Simulation summary

We ran r2SCAN+rVV10 on monoclinic InSiHS (P21/m, no. 11) and found that its ΔHf is -0.21 eV/atom.

We ran r2SCAN on orthorhombic BeTeO4 (C2221, no. 20) and found that its average volume per atom is 14.0 A^3/atom.

When ZrTi(CN2)N2 (P3m1) is calculated with r2SCAN+rVV10, the ρ is 4.27 g/cm3, the formation energy ΔEcp relative to the most competing phases is 89 meV per atom and the cohesion energy is 6.57 eV/atom.

We ran optB86b-vdW on monoclinic NbS2Cl2 (C2/m, no. 12) and found that its ρ is 3.51 g/cm3. In experiments on NbS2Cl2 (C2/m), the density is 3.45 g/cm³ (monoclinic, X-ray density).